{"compound": "4H-CSi", "system": "carbon-vacancy-assisted migration of carbon-site nitrogen, path: the lowest for long-range travel within one plane, charge +2", "method": "PBEsol", "remark": "a rival form or path lies close; the pair may not be bound; not checked against measurements", "activation volume for migration (positive when the barrier increases with pressure) [Å³]": 3.4}
{"compound": "AlAs", "system": "Ti_Al defect, charge +1, no free-carrier scattering, 1e20 defects/cm³, 300 K, relaxation-time approximation", "method": "r2SCAN + T-matrix and Boltzmann transport", "remark": "this method missed its lab check on dopants that give free carriers; the defect's scattering is probably a little low", "frequency below which phonons contribute 50% of κ_L [THz]": 1.8, "phonon MFP Λ at κ_cum/κ_L = 50% [nm]": 260}
{"compound": "single Y atom inserted into an organosilicate glass network (SiCOH) with a 2:3 ratio of methyl groups to Si atoms", "system": "charge +1, mean over cells", "method": "DD-PBE0 on r2SCAN geometries", "remark": "not checked against measurements; the glass is a bond-switching model; a lower path may be missing; an electronic state is unsure; a saddle is unconfirmed", "energy barrier to migrate 10 Å from the most stable site [eV]": 4.79}
{"compound": "Ru(0001), with a quarter layer of O in hcp hollows (2×2)", "system": "Cl atom (bonded to Ru of the surface; one of 3 alike) of reacted SnCl4 (split into Cl3Sn (on O and Ru) and Cl (on Ru)), coverage 0.99 per nm²", "method": "r2SCAN on r2SCAN+rVV10 geometries", "remark": "other products may be lower", "ground-state q_Bader(Cl) [e]": -0.58, "Bader charge on Cl in the core-hole state, including the charge of the hole [e]": -0.02, "gain in QTAIM electron population of the adsorbate due to the core hole (exaggerates the charge transfer)": 0.54}
{"compound": "MeSH adsorbed on Si(100)-(2×1), with one OH and one H on each dimer, and every OH on the same side of the row", "system": "coverage 0.85 per nm², intact", "method": "r2SCAN+rVV10", "net Bader charge of the adsorbate [e]": 0.05, "vacuum level shift upon adsorption [eV]": 0.16}
{"compound": "the reaction SiHN(C(CH3)(NCH3))(CH3)* → SiN(C(CH3)(NCH3))(CH3)* + H* on Si-terminated MnP-type RhSi(011) (axes b < a < c)", "method": "r2SCAN+rVV10//rev-vdW-DF2", "remark": "not checked against measurements", "surface reaction energy ΔE, each adsorbate in its own cell [eV]": 0.04}
{"compound": "oxygen-vacancy–hydrogen complex near the interface of an amorphous Al2O3 film on amorphous SiO2", "system": "1.2 Å into the amorphous Al2O3 from interface 1", "method": "r2SCAN", "remark": "one site in one model; a nearby site is lower; a lower state of another sort isn't counted; includes a wider rearrangement of the stack; a lower structure may be missing; not checked against measurements", "passivation reaction energy referenced to H2 molecules, with the Fermi level at mid-gap of amorphous Al2O3 (negative = exothermic) [eV]": -0.60}
{"compound": "amorphous In-Ga-Zn oxide (In:Ga:Zn = 1:1:2)", "system": "Zn atom (bonded to 4 O; 3.00 Å from the defect) at interstitial H (charge +1; as a hydroxyl; nearest metals Zn at 2.5 Å, Zn at 2.6 Å, Zn at 2.6 Å, Zn at 2.9 Å and Zn at 3.0 Å)", "method": "r2SCAN", "remark": "not checked against measurements; a learned potential made the glass; includes a lasting rearrangement of the glass; without the cell's charged background, about 0.2 eV higher per unit of positive charge; with the core hole its sign may differ", "initial-state Zn 1s core-level binding energy shift relative to the Zn average in the defect-free film [eV]": -0.36, "Zn 1s binding energy shift in the initial-state approximation, relative to the same atom without the defect [eV]": 0.16}
{"compound": "bare TiN(100)", "system": "F atom (bonded to C; one of 4 alike) of intact adsorbed hexafluorobutadiene, coverage 0.86 per nm²", "method": "RPBE ΔSCF on r2SCAN+rVV10 geometries", "remark": "its lab check passed, but had no case like this; partly dissociated, with a bond stretched by over 18%; at best metastable, as a reacted form is lower", "F 1s BE (vs. E_F, one-point calibration to experiment) [eV]": 686.77}
{"compound": "aqueous [Ca(NH3)(OH)(H2O)5]⁺", "system": "capped trigonal prismatic, singlet", "method": "ωB97M-V/SMD//B3LYP-D4 with 12 explicit outer waters", "net intrinsic atomic orbital charge of the outer-sphere water molecules [e]": 0.10}
{"compound": "p(2×1)-O/Mo(110) (0.5 ML, threefold hollow)", "system": "surface Mo atom (bonded to O, H and 10 Mo, and to F of the adsorbate; 1.2 Å below the adsorbate-free surface's top heavy atom) beside reacted HF (split into F (on Mo) and H (on Mo)), coverage 0.89 per nm²", "method": "r2SCAN ΔSCF on r2SCAN+rVV10 geometries", "remark": "its lab check passed, but had no case like this; other products may be lower", "Mo 3d5/2 BE (vs. E_F, one-point calibration to experiment) [eV]": 228.10, "Mo 3d5/2 relative binding energy (substrate line set to zero) [eV]": 0.20, "Mo 3d5/2 XPS shift due to initial-state effects, measured from the substrate's own peak [eV]": 0.37, "final-state (screening) contribution to the Mo 3d5/2 binding energy shift from the substrate line [eV]": -0.17}
{"compound": "ZnO:Si (P63mc, [Si] = 1.2×10²¹ cm⁻³, 2.78% of Zn sites)", "system": "periodic array of neutral dopants, at the undoped r2SCAN lattice, no spin-orbit coupling", "method": "r2SCAN", "remark": "not checked against measurements", "rigid-band Fermi level above the CBM of the pristine host at the same electron density [eV]": 1.677, "rigid-band DOS at E_F of the host at the same n-type carrier concentration [per eV per cm³]": 3.1e+21}
{"compound": "adsorbed CH3NH2 on Sc–Si-terminated ScSi(010) (lattice constants ordered c < a < b)", "method": "RPBE//rev-vdW-DF2", "remark": "the same calculation in rev-vdW-DF2 missed its lab check; the program warned about an electronic state", "adsorption energy E_ads (negative = bound) [eV]": -0.66, "formation energy referenced to gas-phase CH4, NH3 and H2 [eV]": 0.50}
{"compound": "Ge", "system": "O_i–O_i pair, at the measured lattice, charge 0, Cs symmetry, local vibrational mode: the highest of 4, shared by the defect's O and O", "method": "r2SCAN", "vibrational frequency in the harmonic approximation [cm-1]": 807, "harmonic wavenumber for a supercell of 64 lattice sites with single-k-point sampling [cm-1]": 795, "vibrational frequency in the harmonic approximation with both oxygen atoms of the defect as oxygen-18 rather than oxygen-16 [cm-1]": 765}
{"compound": "indium zinc oxide (amorphous, 5 In per 1 Zn)", "system": "O atom (bonded to 3 In and 1 Zn at 2.05 to 2.19 Å), defect-free, quenched sample 2", "method": "r2SCAN with semicore states", "remark": "such values missed their lab check; a learned potential made the glass", "¹⁷O QCC (C_Q) [MHz]": -1.62}
{"compound": "gaseous CFBrI2", "system": "name: bromofluorodiiodomethane", "method": "r2SCAN-D4//ωB97X-D3(BJ)", "remark": "this method's mean absolute error is over its lab check's limit", "vertical IE [eV]": 9.04}
{"compound": "WF6 on the bare CoSi2(111) surface, terminated by a complete Si-Co-Si trilayer", "system": "coverage 0.91 per nm², intact", "method": "r2SCAN+rVV10", "remark": "not checked against measurements; at best metastable, as a reacted form is lower in r2SCAN+rVV10", "adsorption energy (negative if bound) [eV]": -0.30}
{"compound": "alpha-quartz O2Si", "space_group": "P3_221", "system": "B_Si–H_i pair, in its lowest form at each charge", "method": "r2SCAN", "remark": "not checked against measurements", "lowest eigenvalue of the elastic dipole tensor in charge state 0 (positive for lattice expansion) [eV]": -3.5, "middle principal value of the elastic dipole tensor P_ij at q = 0 (positive = expands the crystal) [eV]": -2.7, "elastic dipole tensor, max. principal value (q = 0, > 0 for expansion) [eV]": 2.9}
{"compound": "amorphous oxide with a metal composition of In:Ga:Zn = 1:1:4", "system": "O atom (bonded to 2 In and 2 Zn at 1.95 to 2.22 Å), defect-free, quenched sample 3", "method": "r2SCAN with semicore states", "remark": "such values missed their lab check; a learned potential made the glass", "¹⁷O QCC (C_Q) [MHz]": -2.01}
{"compound": "protonolysis reaction TaF5(g) + H2O2(g) → Ta(OOH)F4(g) + HF(g)", "method": "ωB97M-V//ωB97X-D3(BJ)", "remark": "this method missed its lab check on transition metals' reaction enthalpies", "heat of reaction ΔH at 298 K [kJ/mol]": 16.0, "Gibbs free energy of the products relative to the reactants at 100 °C and 1 bar [kJ/mol]": 21.3, "Gibbs free energy of the products relative to the reactants at 200 °C and 1 bar [kJ/mol]": 22.6, "Gibbs free energy of the products relative to the reactants at 300 °C and 1 bar [kJ/mol]": 23.7, "Gibbs free energy of the products relative to the reactants at 400 °C and 1 bar [kJ/mol]": 24.6}
{"compound": "rupture of the Si–N linkage of Si(NH2)(OH)2–NH2 (a molecular model of silicon nitride) by HF and H3O⁺ acting together in water", "system": "3 further explicit waters, etchant at 1 mol/L, its parts already together, an alternative to the lowest path found, associative path", "method": "DLPNO-CCSD(T)/CBS//B3LYP-D4 plus ωB97M-V/SMD solvation", "remark": "this method missed its lab check; ωB97M-V's Si-N barriers are far below those from measured etch rates", "Δ‡G at 25 °C (greatest increase from the reactants or any preceding local minimum) [kJ/mol]": 49.2}
{"compound": "amorphous oxide with a metal composition of In:Ga:Zn = 3:1:2", "system": "In atom (neighbours O at 2.07, 2.09, 2.09, 2.30 and 2.37 Å; nearest metal Zn at 2.87 Å; 4.83 Å from the defect) at an O vacancy (charge +1; the missing O was bonded to 3 In and 1 Zn; nearest metals Zn at 1.7 Å, In at 2.1 Å, In at 2.4 Å, In at 2.7 Å and In at 3.4 Å)", "method": "HSE06 on r2SCAN geometries", "remark": "a learned potential made the glass; it may ionize in a larger cell; this form is never the stable one in HSE06", "s-orbital spin population in the atom's PAW sphere [electrons]": 0.005, "p-electron spin moment of the atom within its PAW sphere [electrons]": 0.001, "net spin of d character in the atom's projector augmented-wave sphere [electrons]": 0.000}
{"compound": "short-circuited Ir(110)/Pca2_1-Hf0.5Zr0.5O2(001)/Ir(110) heterostructure", "system": "8 cation planes thick, ordered alloy, fcc Ir strained to fit the film, abrupt single-domain model, polarization counted from cubic fluorite", "method": "r2SCAN+rVV10", "remark": "the same calculation in HSE06 missed its lab check", "φ_Bn at the interface where P points from the electrode into the film [eV]": 2.27, "n-type SBH (polarization into the interface) [eV]": 2.36, "hole Schottky barrier height with polarization pointing away from the interface [eV]": 2.33, "hole Schottky barrier height with polarization pointing toward the interface [eV]": 2.24}
{"compound": "single Zr atom on suspended 1H-MoS2 monolayer with a 21.8° 5-7 tilt grain boundary having S-S bonds", "system": "at its deepest site", "method": "r2SCAN+rVV10", "remark": "the spin state depends on the k-mesh", "Hirshfeld magnetic moment of Zr [μB]": 0.06, "total spin moment M_tot [μB]": 4}
{"compound": "isolated Au atom on suspended defect-free single-layer 2H-MoS2, strained 6% biaxially in tension", "method": "r2SCAN+rVV10", "remark": "this method missed its lab check", "E_b at the lowest-energy site, relative to the free atom (positive = bound) [eV]": 1.10, "transition-state energy for penetration relative to the free atom [eV]": 0.48, "E_f at the lowest-energy site (μ_Au = bulk Au) [eV]": 2.71, "transition-state energy for passing through the sheet, relative to bulk Au [eV]": 4.30}
{"compound": "gas-phase reaction CuCp(py) → CuCp + pyridine", "system": "py: pyridine", "method": "ωB97M-V//PBE0-D3(BJ)", "remark": "this method missed its lab check; unsure, as CCSD(T) disagrees", "bond strength as the dissociation enthalpy at T = 298 K [kJ/mol]": 147.7, "ΔG_rxn at 298 K and 1 bar [kJ/mol]": 110, "ΔG_rxn at 500 K and 1 bar [kJ/mol]": 81, "ΔG_rxn at 700 K and 1 bar [kJ/mol]": 52}
{"compound": "clean Cu(111)", "system": "reaction Ru(tmm)(CO)3 → Ru(tmm)(CO)2* + CO* (Ru(tmm)(CO)3 = tricarbonyl(trimethylenemethane)ruthenium) at a full inhibitor layer of 2,2,6,6-tetramethyl-3,5-heptanedione (enol) (bound by Hthd → C11H19O2* + ½ H2; 1.3 per nm²), less one molecule per cell,, 1.48 nm² cell", "method": "r2SCAN+rVV10", "remark": "not checked against measurements; the inhibitors move aside, over an unknown barrier", "final-state energy with products adsorbed, relative to reactants at infinite separation [eV]": -1.75}
{"compound": "argutite (GeO2)", "system": "V_Ge defect, charge -3, spin 1/2, about C1 symmetry, nucleus: O with 3 Ge at 1.87 to 1.91 Å, 2.67 Å from the atom with the most spin", "method": "HSE06", "smallest-magnitude principal value of the ¹⁷O hyperfine tensor [MHz]": 0.09, "¹⁷O A-tensor eigenvalue of intermediate magnitude [MHz]": -0.17, "¹⁷O A-tensor eigenvalue of largest magnitude [MHz]": -10.2, "core spin-polarisation contribution to A_iso(¹⁷O) [MHz]": 2.39}
{"compound": "gas-phase reaction Co2Cl4 → 2 CoCl2", "method": "PBE0-D3(BJ)", "remark": "not checked against measurements; a ground state's spin is unsure", "298 K dissociation enthalpy [kJ/mol]": 126.4, "entropy of reaction at 298 K and 1 bar [J/(mol K)]": 141}
{"compound": "gas-phase reaction HfCl3(OEt) → HfCl3(OH) + C2H4", "method": "transition-state theory on r2SCAN-D4//PBE0-D3(BJ)", "remark": "not checked against measurements", "decadic logarithm of k∞ in s⁻¹ at a temperature of 200 °C": -13.3, "decadic logarithm of k∞ in s⁻¹ at a temperature of 300 °C": -8.6, "decadic logarithm of k∞ in s⁻¹ at a temperature of 400 °C": -5.2}
{"compound": "dissociation of adsorbed CH3C(O)CC(CH3)O into adsorbed CH3C(C)O and adsorbed CH3CO on the Ru/Si-terminated (110) surface of CsCl-type RuSi", "method": "harmonic transition-state theory on RPBE//rev-vdW-DF2", "log10 of the rate constant of the forward reaction in s⁻¹ at 200 °C": -3.8, "log10 of the rate constant of the forward reaction in s⁻¹ at 300 °C": -1.0, "log10 of the rate constant of the forward reaction in s⁻¹ at 400 °C": 0.9, "log10 k_b (s⁻¹ per site, unit coverages) at 300 °C": 5.1}
{"compound": "gas-phase reaction HfCpCl3 + Si(OCH3)(OSiH3)3 → Hf(OSi(OSiH3)3)Cl3 + cyclo[CH(CH3)CHCHCHCH]", "system": "second reactant: a molecular model of a methoxy group; surface modeled: silica", "method": "PBE0-D3(BJ)//ωB97X-D3(BJ)", "remark": "not checked against measurements; another of the model's groups binds in the highest saddle, which may lie too low", "Δ‡H at 298 K (singlet PES, referenced to separated reactants) [kJ/mol]": 232.7}